| Crystal | Symmetry | System | Theory | Smallest bond length r(H–Hf) at the defect centre (96-site cell, one-point Brillouin-zone sampling) [Å] | Average distance of 2 Hf neighbors from the defect's H having the longer nearest-Hf distance, 96-site supercell with one k-point [Å] |
|---|---|---|---|---|---|
| polar orthorhombic HfO2 | Pca21, orthorhombic | H(i)–H(i) complex, defect charge -2, C1 point symmetry | HSE06 at r2SCAN's lattice | 1.902 | 1.968 |